Calculated properties

Formula	Space group	System	Method	Remark	Result	experimental value
tetragonal PtV	P4/nmm	-	OFR2	-	calculated band gap 0.0 eV	-
tetragonal TiWGeSi3	P4/mmm	-	PET-OMAD-S (machine-learned potential)	-	elastic stiffness constant C44 147.8 GPa; Poisson's ratio from the Hill-averaged bulk and shear moduli 0.224; longitudinal wave speed c_L in a polycrystal 6.343 km/s; v_t (polycrystal) 3.782 km/s; elastic Debye temperature θ_D 517.1 K	-
half-Heusler IrTiAs	-	under 2 GPa pressure	HSE	-	V/N 17 Å³/atom	-
CdZn2Se3	P3m1	at 4.5 GPa	PET-OMAD-S (machine-learned potential)	-	V/N 23 Å³/atom	-
Ca3BeN2O	P4/mmm	-	BLYP	-	V/N 15 Å³/atom	-
tetragonal Sr4SbTe2Cl	I4/mmm	-2.4% (100) biaxial strain	TM	-	E_strained − E_unstrained 12.45 meV per atom; mean in-plane stress (negative in compression) -2.441 GPa	-
Rh2O3(II)-type diindium trioxide	-	+1.5% axial strain in the [010] direction	r²SCAN	-	calculated minimum direct band gap 1.513 eV	unstrained In2O3 (Ia-3): band gap = 2.6 eV
rhombohedral Al2GaInN4	R-3m	under 10 GPa pressure	GGA-PBEsol	without LO-TO splitting	highest optical phonon frequency at Γ 755 1/cm	-
orthorhombic PInO3	Cmc2_1	-	r2SCAN+D3(BJ)-ATM	-	static dielectric constant 11	-
rhombohedral Ca4N2ClI	R-3m	-	HSE	-	lattice parameter along the a axis 3.728 Å; lattice constant c 41.67 Å; density ρ 3.482 g/cm^3; ⟨d_NN⟩ 2.632 Å; shortest Cl–neighbor distance in the first coordination shell 2.982 Å; distance from Cl to its farthest first-shell neighbor 2.982 Å	-
rhombohedral CdPb4STe4	R-3m	under 8 GPa pressure	CHGNet 0.3.0 (machine-learned potential)	-	lowest optical phonon frequency at Γ (imaginary shown as negative) 26.06 1/cm	-
MgAs2	I4122	-	GGA-PBEsol	-	orientationally averaged effective hole mass (harmonic average) 0.244 m_0; G_H 16.29 GPa; isotropic Young's modulus in the Voigt–Reuss–Hill (VRH) scheme 43.13 GPa; elastic stiffness constant C11 45.99 GPa; elastic stiffness constant C12 36.99 GPa	-
triclinic AlGaMgSeS2Te	P1	+1.6% (001) biaxial strain	GGA-PBEsol	-	E_strained − E_unstrained 1.510 meV per atom; mean in-plane stress (negative in compression) 0.597 GPa	-
orthorhombic Zn3S2Te	Imm2	-	HSE	-	calculated band gap 2.2 eV	-
Mg2SnGeN4	Pmn21	-1.5% uniaxial strain along [100], other dimensions held	DD-RSH-CAM	-	calculated minimum direct band gap 3.436 eV	-
tetragonal ScCaS2	P4/mmm	-	PET-MAD-S 1.6 (machine-learned potential)	-	incompressibility 76 GPa	-
MnFe2Al	Fm-3m	-	r²SCAN	not the ground state	lowest optical phonon frequency at Γ (imaginary shown as negative) 157.7 1/cm	-
monoclinic fergusonite lutetium orthoniobate	-	+2.4% axial strain in the [100] direction	GGA-PBEsol	-	lowest optical phonon frequency at Γ (imaginary shown as negative) 107.9 1/cm; one-third of the trace of the high-frequency dielectric tensor 5.045; isotropically averaged refractive index n(λ → ∞) 2.246	-
CdSnSb2	I-42d	-1.2% biaxial strain in the (100) plane	r2SCAN+rVV10	-	V/N 34 Å³/atom	-
tetragonal NbHf2Sb	P4/mmm	-	SCAN+rVV10	-	E_f -0.4 eV/atom	-
trigonal W3Ti2CN4	P3m1	-	AM05	-	density of electronic states g(E) within roughly 0.2 eV on either side of the Fermi level 0.405 states/eV per atom	-
tetragonal Ga4NP2As	I-42m	+5.4% shear, axes [110] and [001]	GFN1-xTB (tight binding)	-	E_strained − E_unstrained 9.251 meV per atom; stress in shear 2.740 GPa	-
Ca2NiSbO6	Fm-3m	-	HSE12	-	V/N 11 Å³/atom	-
Co3N	P6322	-	HSE	doubtful	V/N 11 Å³/atom	-